Within r2SCAN+D3(BJ), C₁₂H₄F₄I₂O₂ [P1̄, No. 2] is found to have a shear modulus (Hill average) of 4.24 GPa, a Young's modulus (Hill average) of 11.18 GPa and a Poisson's ratio (Hill average) of 0.318.

Within PET-MAD-S 1.6 (machine-learned potential), Mg₃Au₄Al [I4/mmm, No. 139] is found to have a shear modulus (Hill average) of 28.64 GPa, a Young's modulus (Hill average) of 77.90 GPa, an elastic constant C11 of 148.2 GPa, an elastic constant C12 of 46.67 GPa, an elastic constant C13 of 84.22 GPa and an elastic constant C33 of 107.5 GPa.

RbUF₆ [R3̄, No. 148] was studied in PBEsol, where its shear modulus (Hill average) equals 6.51 GPa, its Young's modulus (Hill average) equals 16.27 GPa, its elastic constant C11 equals 26.70 GPa, its elastic constant C12 equals 8.71 GPa, its elastic constant C13 equals 2.72 GPa and its elastic constant C33 equals 18.87 GPa.

Within EAM (force field), AlMo₃ [Fm3̄m, No. 225] is found to have a shear modulus (Hill average) of 75.12 GPa, a Young's modulus (Hill average) of 196.7 GPa, an elastic constant C11 of 271.9 GPa, an elastic constant C12 of 121.9 GPa, an elastic constant C44 of 75.20 GPa and a Poisson's ratio (Hill average) of 0.309.

Within PET-OMat-S (machine-learned potential), ZrPtSi [P6₃mc, No. 186] is found to have a shear modulus (Hill average) of 68.77 GPa, a Young's modulus (Hill average) of 180.4 GPa, an elastic constant C11 of 263.5 GPa, an elastic constant C12 of 144.1 GPa, an elastic constant C13 of 110.2 GPa and an elastic constant C33 of 202.6 GPa.

Within PET-OMat-S+D3(BJ) (machine-learned potential), ordered Rb₀.₈Na₀.₂I [Immm, No. 71] is found to have a shear modulus (Hill average) of 5.72 GPa, a Young's modulus (Hill average) of 14.79 GPa, a Poisson's ratio (Hill average) of 0.294, a longitudinal speed of sound in a polycrystal of 2.317 km/s, a transverse speed of sound in a polycrystal of 1.253 km/s and an elastic Debye temperature of 116.6 K.

Within PET-OMat-S (machine-learned potential), chalcopyrite copper thiogallate is found to have a shear modulus (Hill average) of 35.27 GPa, a Young's modulus (Hill average) of 91.55 GPa, an elastic constant C11 of 104.3 GPa, an elastic constant C12 of 61.38 GPa, an elastic constant C13 of 61.11 GPa and an elastic constant C33 of 103.3 GPa.

Within PET-OMAD-S (machine-learned potential), Hf₂MoAs₆ [C222, No. 21] is found to have a shear modulus (Hill average) of 54.13 GPa, a Young's modulus (Hill average) of 142.5 GPa, a Poisson's ratio (Hill average) of 0.316, a longitudinal speed of sound in a polycrystal of 4.524 km/s, a transverse speed of sound in a polycrystal of 2.345 km/s and an elastic Debye temperature of 304.4 K.

VWCN [P3m1, No. 156] was studied in PET-MAD-S 1.6 (machine-learned potential), where its shear modulus (Hill average) equals 121.6 GPa, its Young's modulus (Hill average) equals 320.3 GPa, its elastic constant C11 equals 419.1 GPa, its elastic constant C12 equals 160.3 GPa, its elastic constant C13 equals 266.1 GPa and its elastic constant C33 equals 437.5 GPa.

Within SevenNet-0 (machine-learned potential), La₆GeSb₂ [Amm2, No. 38] (remark: doubtful) is found to have a shear modulus (Hill average) of 6.81 GPa, a Young's modulus (Hill average) of 19.47 GPa, a Poisson's ratio (Hill average) of 0.429, a longitudinal speed of sound in a polycrystal of 2.905 km/s, a transverse speed of sound in a polycrystal of 1.022 km/s and an elastic Debye temperature of 108.3 K.

CsAsCl6 [F-43m] was studied in r2SCAN, where its shear modulus (Hill average) equals 2.42 GPa, its Young's modulus (Hill average) equals 6.44 GPa, its elastic constant C11 equals 8.04 GPa, its elastic constant C12 equals 5.35 GPa and its elastic constant C44 equals 3.60 GPa.

Within PET-MAD-S 1.6 (machine-learned potential), ScSeF [P6₃mc, No. 186] is found to have a shear modulus (Hill average) of 45.50 GPa, a Young's modulus (Hill average) of 114.6 GPa, an elastic constant C11 of 144.0 GPa, an elastic constant C12 of 55.73 GPa, an elastic constant C13 of 43.23 GPa and an elastic constant C33 of 144.4 GPa.

Hf5ScRh4 [P4/mmm] was studied in PET-OMat-S (machine-learned potential), where its shear modulus (Hill average) equals 34.59 GPa, its Young's modulus (Hill average) equals 95.54 GPa, its elastic constant C11 equals 173.4 GPa, its elastic constant C12 equals 147.5 GPa, its elastic constant C13 equals 103.8 GPa and its elastic constant C33 equals 160.8 GPa.

SnGe2SiO8 [P-4] was studied in MACE-MPA-0 (machine-learned potential), where its shear modulus (Hill average) equals 14.63 GPa, its Young's modulus (Hill average) equals 37.31 GPa, its elastic constant C11 equals 60.63 GPa, its elastic constant C12 equals -7.85 GPa, its elastic constant C13 equals 23.53 GPa and its elastic constant C33 equals 62.97 GPa.

Within GFN1-xTB (tight binding), ordered InP₀.₅As₀.₅ [Pm, No. 6] is found to have a shear modulus (Hill average) of 18.35 GPa, a Young's modulus (Hill average) of 49.98 GPa, a Poisson's ratio (Hill average) of 0.362, a Vickers hardness (empirical estimate) of 2.771 GPa, a longitudinal speed of sound in a polycrystal of 4.073 km/s and a transverse speed of sound in a polycrystal of 1.896 km/s.

Within PBEsol, IrRh6Cd [P4/mmm] is found to have a shear modulus (Hill average) of 132.9 GPa, a Young's modulus (Hill average) of 340.6 GPa, an elastic constant C11 of 407.2 GPa, an elastic constant C12 of 194.3 GPa, an elastic constant C13 of 189.3 GPa and an elastic constant C33 of 374.1 GPa.

Within r2SCAN, BaPdPb₃ [I4mm, No. 107] is found to have a shear modulus (Hill average) of 15.92 GPa, a Young's modulus (Hill average) of 43.26 GPa, an elastic constant C11 of 70.17 GPa, an elastic constant C12 of 40.17 GPa, an elastic constant C13 of 42.17 GPa and an elastic constant C33 of 70.68 GPa.

Within PET-OMat-S (machine-learned potential), ordered Hf₀.₅Ti₁.₅Si [Fmm2, No. 42] is found to have a shear modulus (Hill average) of 93.80 GPa, a Young's modulus (Hill average) of 229.2 GPa, a Poisson's ratio (Hill average) of 0.222, a longitudinal speed of sound in a polycrystal of 6.426 km/s, a transverse speed of sound in a polycrystal of 3.841 km/s and an elastic Debye temperature of 497.4 K.

Mo₆Al₇ [R3̄m, No. 166] was studied in PET-OMat-S (machine-learned potential), where its shear modulus (Hill average) equals 90.99 GPa, its Young's modulus (Hill average) equals 229.8 GPa, its elastic constant C11 equals 298.8 GPa, its elastic constant C12 equals 90.22 GPa, its elastic constant C13 equals 87.63 GPa and its elastic constant C33 equals 326.5 GPa.

Na₂PtO₃ [C2/m, No. 12] was studied in MACE-MPA-0 (machine-learned potential), where its shear modulus (Hill average) equals 48.15 GPa, its Young's modulus (Hill average) equals 122.0 GPa, its Poisson's ratio (Hill average) equals 0.267, its longitudinal speed of sound in a polycrystal equals 4.734 km/s, its transverse speed of sound in a polycrystal equals 2.667 km/s and its elastic Debye temperature equals 387.8 K.

Pt₅LiAg₂ [I4/mmm, No. 139] was studied in PET-MAD-S 1.6 (machine-learned potential), where its shear modulus (Hill average) equals 51.73 GPa, its Young's modulus (Hill average) equals 139.8 GPa, its elastic constant C11 equals 203.5 GPa, its elastic constant C12 equals 143.0 GPa, its elastic constant C13 equals 128.4 GPa and its elastic constant C33 equals 203.6 GPa.

Within PET-OMat-S (machine-learned potential), V2NbGa2 [P4/mbm] is found to have a shear modulus (Hill average) of 40.24 GPa, a Young's modulus (Hill average) of 111.1 GPa, an elastic constant C11 of 194.2 GPa, an elastic constant C12 of 190.0 GPa, an elastic constant C13 of 103.0 GPa and an elastic constant C33 of 227.1 GPa.

Within PET-OMat-S (machine-learned potential), Ba₂Pt₆Si [C2/m, No. 12] is found to have a shear modulus (Hill average) of 35.51 GPa, a Young's modulus (Hill average) of 95.92 GPa, a Poisson's ratio (Hill average) of 0.350, a longitudinal speed of sound in a polycrystal of 3.398 km/s, a transverse speed of sound in a polycrystal of 1.630 km/s and an elastic Debye temperature of 199.9 K.

Ta₈W [I4/mmm, No. 139] was studied in EAM (force field), where its shear modulus (Hill average) equals 73.67 GPa, its Young's modulus (Hill average) equals 197.0 GPa, its elastic constant C11 equals 277.4 GPa, its elastic constant C12 equals 166.1 GPa, its elastic constant C13 equals 165.1 GPa and its elastic constant C33 equals 268.4 GPa.